DFT results

4H-SiC, scandium-for-silicon substitution next to a vanadium-for-silicon substitution, 4H polytype, charge +1, spin 1/2, on the quasi-cubic site of Si and the quasi-cubic site of Si, about C1 symmetry, nucleus: C with 4 Si at 1.90 to 1.95 Å and 1 Sc at 2.94 Å, 3.17 Å from the atom with the most spin by hybrid DFT (HSE06) -> isotropic ¹³C hyperfine coupling constant 6.10 MHz, ¹³C anisotropic hyperfine parameter b (A∥ = a + 2b) 3.23 MHz, N↑ − N↓ in the atom's Voronoi cell 0.028 electrons, local s-channel spin population (PAW-sphere projection) 0.001 electrons, site-projected net spin of p character (PAW sphere) 0.017 electrons
the aqueous cleavage of the Si-Ge bond of SiH-Ge at a corner of a ten-atom cage cut from silicon and capped with H, as on a (111) face, with Si elsewhere (a cluster model of SiGe) by HF, 3 further explicit waters, etchant at 1 mol/L, associative path by r2SCAN-D4/SMD//B3LYP-D4 (remark: this method missed its lab check) -> ΔG(separated reactants → reactant complex) at 25 °C 28.3 kJ mol⁻¹, ΔG‡(TS1) vs. separated reactants (Si–F formation + H transfer, 25 °C) 83.1 kJ mol⁻¹, ΔG(INT1, adduct) at 25 °C relative to separated reactants 79.0 kJ mol⁻¹, Gibbs energy of the 2nd intermediate with respect to the infinitely separated reactants at 25 °C (bond ruptured, new group attached to the centre) 86.6 kJ mol⁻¹, free energy of the H-transfer transition state TS3 relative to the isolated reactants at 25 °C 84.6 kJ mol⁻¹, relative free energy of the product complex (PC) at 25 °C, with the sum of the isolated reactants set to zero 6.2 kJ mol⁻¹
amorphous InGaZnO_x (In/Ga/Zn molar ratio 2/1/3), O atom (of those within 4 Å) whose 1s level changes most at an O vacancy (charge +2) by HSE06 on r2SCAN geometries (remark: such values missed their lab check; a learned potential made the glass; some sites include a lasting rearrangement of the glass) -> ¹⁷O C_Q magnitude (mean of the 7 sites with 1 In and 3 Zn neighbors) 2.39 MHz
bare, distorted (100) surface of cubic TaN, surface Ta atom (bonded to 5 N, and to C of the adsorbate; 0.6 Å below the adsorbate-free surface's top heavy atom; one of 2 alike) beside intact adsorbed CoCp2, adsorption density 0.65 nm⁻² by PBEsol ΔSCF on r2SCAN+rVV10 geometries (remark: its lab check passed, but had no case like this; the thin slab distorts; the surface is metastable, as it has a lower form; partly dissociated, with a bond stretched by over 18%; the slab is probably too thin, so it may be 0.4 eV off; its calibration, in a metal, may not carry over) -> Ta 4f7/2 core-level binding energy relative to E_F (calibrated against one experimental peak) 23.63 eV
Al(C2H5)Cl2 adsorbed on Al-terminated D023-ZrAl3(110) by RPBE//rev-vdW-DF2 (remark: the same calculation in rev-vdW-DF2 missed its lab check on binding energies) -> harmonic Gibbs free energy of adsorption at 10 Pa and 200 °C 0.31 eV, harmonic Gibbs free energy of adsorption at 10 Pa and 300 °C 0.59 eV, harmonic Gibbs free energy of adsorption at 10 Pa and 400 °C 0.86 eV
w-AlN, Zr_Al–N_i, global-minimum configuration found for each charge state by hybrid DFT (HSE06) (remark: not checked against measurements) -> (0/-2) charge transition level above the VBM at -1.5% hydrostatic volume change 4.362 eV, (0/-2) charge transition level above the VBM at +1.5% hydrostatic volume change 4.357 eV, (0/-2) charge transition level above the VBM at -2% biaxial strain in the (001) plane 4.470 eV, (0/-2) charge transition level above the VBM at +2% biaxial strain in the (001) plane 4.198 eV, defect level E(0/-2) − E_v in the most stable orientation, uniaxially stressed along [100] to -1% strain 4.365 eV, defect level E(0/-2) − E_v in the most stable orientation, uniaxially stressed along [100] to +1% strain 4.321 eV
subsurface interstitial N under the Ru(10-11) surface, the most weakly bound atom of an adsorbed layer of 4.5 N atoms/nm² (3 per cell), with the others left on the surface, most stable site 2.15 to 4.3 Å deep by rev-vdW-DF2 -> frozen-host frequency of the lowest-lying of the three vibrational modes of the nitrogen atom 416 cm^-1, middle of the three vibrational frequencies of N (host atoms fixed) 529 cm^-1, wavenumber ν̃ of the highest of three localised nitrogen vibrations in a static lattice 547 cm^-1
β-Ga2O3 (space group C2/m), Mg on Ga's site next to a vacancy of Ga, on the Ga site with 4 O neighbours at a mean 1.84 Å and the Ga site with 6 O neighbours at a mean 2.00 Å, net spin 1 μB at charge +1 and 2 μB at charge 0, in a metastable form at charge +1 and 0 by DD-r2SCAN + one-dimensional multiphonon theory with HSE06 coupling (remark: the same atoms are lower as another defect; may be a broken-symmetry spin state; one charge is never the lowest (negative U); the pair isn't bound at some charges; the host also self-traps holes; from an extrapolated curve; such values missed their lab check badly, and real capture can be far faster) -> direct MPE hole capture cross section at 300 K (initial charge 0) 6.2e-16 cm²
an N vacancy near the interface of HfO2 on GaN(0001), 4.1 Å into the GaN from interface 1, the Ga face, (0001), of GaN against HfO2, total charge +2, reaction: H in the N vacancy → the vacancy + H on a nearby anion by r2SCAN + transition-state theory with a kT/h prefactor (remark: one path at one site in one model; not checked against measurements) -> log10(k_f/s⁻¹) with zero-point energy correction at 125 °C -16.1, log10(k_f/s⁻¹) with zero-point energy correction at 400 °C -4.0, log10 k_r (s⁻¹, ZPE-corrected, T = 125 °C) -0.1, log10 k_r (s⁻¹, ZPE-corrected, T = 400 °C) 5.4
zinc-blende AlAs (space group F-43m), Cu on Al's site, in its lowest form at each charge by DD-r2SCAN (remark: not checked against measurements) -> relaxation volume at charge -2, Fermi level at the top of the valence band -1.6 Å3, V_rel (q = -2, E_F = CBM) 4.2 Å3, strain derivative of the defect formation energy, dE_f/dε, for biaxial tension in the (001) plane, q = -2, E_F at the VBM 8 meV/%, dE_f/dε (uniaxial stress ∥ [110], tensile ε > 0, q = -2, E_F = E_VBM) 4 meV/%
hydroxylated α-Al2O3(0001), with 15.3 bridging OH per nm², ordered monolayer of the aminosilane C15H33NSi (O-H* + R-SiMe2(NMe2) → O-SiMe2R* + HNMe2, R = undec-10-enyl) by optB88-vdW on rev-vdW-DF2 geometries (remark: this kind of calculation missed its lab check) -> surface density that minimises the energy per adsorbed molecule (2.04, 2.56 and 3.41 compared) 2.04 molecules/nm²
anatase TiO2 (101) (bulk I41/amd, free-standing slab, 6 cation layers), 2x1 cell, bare film, Al-doped at 1 Ti sites with 1 interstitial H, cell area 39 Å², dopants in the central layers by one-shot HSE06 on r2SCAN+rVV10 orbitals and geometries (remark: not checked against measurements; one-shot gaps come out too wide in this compound; the k-mesh can miss a band edge) -> mean of the top- and bottom-surface EAs 4.16 eV, calculated bandgap energy (counting any surface states) 4.23 eV
polar orthorhombic (Pca21) Hf0.5Zr0.5O2 with Sr on 6.25% of the cation sites and compensating vacancies on 3.12% of the O sites, clamped to the polar phase's (001) plane at +2% biaxial strain, in its own lowest orientation, one quasi-random Hf15Zr15Sr2O62 cell by DFT (PBEsol) (remark: not checked against measurements) -> total energy relative to the ferroelectric orthorhombic (Pca2_1) film -17.2 meV per formula unit
amorphous InGaZnO_x (In/Ga/Zn molar ratio 3/2/1), Ga atom (with a share of the trapped electrons; neighbours O at 1.88, 1.93 and 2.02 Å; nearest metal Zn at 2.65 Å; 1.6 Å from the defect) at an O vacancy (charge 0; the missing O was bonded to 1 In, 1 Ga and 1 Zn; nearest metals Zn at 1.6 Å, Ga at 1.6 Å, In at 2.2 Å, Ga at 3.2 Å and Ga at 3.7 Å) by DFT (r2SCAN) (remark: such values missed their lab check; a learned potential made the glass) -> nuclear quadrupole coupling constant C_Q of ⁷¹Ga 17.5 MHz, quadrupolar asymmetry 0.68
manganese at the coincidence-lattice interface of rhodium (111) with the nitrogen-terminated (0001) face of WC-type TaN, area per solute 1.00 nm², supercell with 16:13 surface cells, rotation angle 13.9°, in-plane strains in TaN of 1.5% and 1.5% by DFT (PBEsol) (remark: not checked against measurements; an idealized interface, with no sites tried inside the TaN) -> lowest segregation energy, referenced to a substitutional site in bulk Rh (negative values favour segregation) -0.53 eV
6-coordinate surface site on α-AlF3(01-12), ligand transfer F* + HCl → Cl* + HF, which hands Cl to a top Al atom (originally bonded to 6 F), surface area of 1.92 nm² per cell by r2SCAN+rVV10 (remark: not checked against measurements) -> energy of the most stable bound configuration located relative to reactants at infinite separation -1.30 eV, reaction energy from the most strongly bound state found to the separated products 1.66 eV